First-principles data

formula; space group; functional; remark; energy of formation [eV per atom]
Pb3Mg2S5; No. 139; r2SCAN+rVV10; doubtful: it includes the strain energy of another functional's geometry; -1.03
WRu2Zn; No. 225; MACE-MPA-0 (machine-learned potential); -; -0.09